Simulation summary

1. 4H-SiC, Ni_Si, polytype 4H, Si h-site, defect charge -1, spin 2S = 3, no carrier-phonon scattering, N_def = 1×10²⁰ cm⁻³, orientational average: HSE06 (partly with r²SCAN force constants) + T-matrix and Boltzmann transport (remark: the same calculation in r2SCAN missed its lab check on dopants that give free carriers; the defect's scattering is probably a little low; leaves out scattering by the defect's spin or reorientation; from a small supercell, whose images affect the defect strongly) lattice thermal conductivity at 300 K (with only the defect's force-constant change) 349 W/(m K)
2. corundum (Al2O3), Au_Al, defect charge -2, Au in a relaxed off-site position, scattering by free carriers excluded, 1e20 defects per cm³, mean over crystal directions: HSE06 (partly with r²SCAN force constants) + T-matrix and Boltzmann transport (remark: the same calculation in r2SCAN missed its lab check on dopants that give free carriers; the defect's scattering is probably a little low) lattice thermal conductivity at 300 K (free paths limited by boundaries to 20 nm) 10.1 W/(m K), lattice thermal conductivity at 300 K (free paths limited by boundaries to 100 nm) 15.1 W/(m K), lattice thermal conductivity at 300 K (free paths limited by boundaries to 1000 nm) 20.0 W/(m K)
3. C (Fd-3m), interstitial N, charge +1, no free-carrier scattering: r²SCAN + T-matrix and Boltzmann transport (remark: this method missed its lab check on dopants that give free carriers; rough, as it's largely extrapolated to long waves) lattice thermal conductivity at 300 K (1e21 defects/cm³) 139 W/(m K)
4. monoclinic Ga2O3, Cl_O, 3-coordinated O site shared by two Ga octahedra, 1×10²⁰ defects per cm³ with charge +1, phonon scattering by electrons and holes omitted, orientational average: HSE06 (partly with r²SCAN force constants) + T-matrix and Boltzmann transport (remark: the same calculation in r2SCAN missed its lab check on dopants that give free carriers; the defect's scattering is probably a little low) lattice thermal conductivity at 300 K (free paths limited by boundaries to 20 nm) 5.13 W/(m K), lattice thermal conductivity at 300 K (free paths limited by boundaries to 100 nm) 8.07 W/(m K), lattice thermal conductivity at 300 K (free paths limited by boundaries to 1000 nm) 12.1 W/(m K)
5. GaInZnO4 (R3m), F_O, ordered model, O site with 1 Ga and 3 Zn neighbors, q = +1, defect density 1e20 cm⁻³, without phonon-carrier scattering, isotropic average: r²SCAN + T-matrix and Boltzmann transport (remark: this method missed its lab check on dopants that give free carriers; the defect's scattering is probably a little low; the real, disordered material conducts heat much less well) lattice thermal conductivity at 300 K (free paths limited by boundaries to 20 nm) 5.23 W/(m K), lattice thermal conductivity at 300 K (free paths limited by boundaries to 100 nm) 8.94 W/(m K), lattice thermal conductivity at 300 K (free paths limited by boundaries to 1000 nm) 14.9 W/(m K)
6. AlN, Zn_Al, charge state -1, free-carrier scattering neglected, defect concentration 1 × 10²⁰ cm⁻³, directionally averaged: r²SCAN + T-matrix and Boltzmann transport (remark: this method missed its lab check on dopants that give free carriers; the defect's scattering is probably a little low) lattice thermal conductivity at 300 K (with only the defect's force-constant change) 249 W/(m K)